According to transition-state theory on optB88-vdW//r²SCAN+rVV10, the reaction O-H* + SiH(NMe2)3 → O-SiH(NMe2)2* + HNMe2 (SiH(NMe2)3 = tris(dimethylamino)silane) at a full inhibitor layer of (dimethylamino)trimethylsilane (bound by SiMe3(NMe2) + H* → SiC3H9* + C2H7N; 2.8 per nm²), less one molecule per cell, on amorphous SiO2 with 4.1×10¹⁴ OH/cm² (at a gas pressure of 10 Pa, in a 1.45 nm² simulation cell) (remark: not checked against measurements; a higher saddle may lie on the way; an unconfirmed saddle; one patch of a glass that a learned potential made; the by-product is still bonded; the slab has a lower form; with estimated vibrations) has a base-10 logarithm of the reverse rate coefficient in s⁻¹ at 250 °C of 8.3.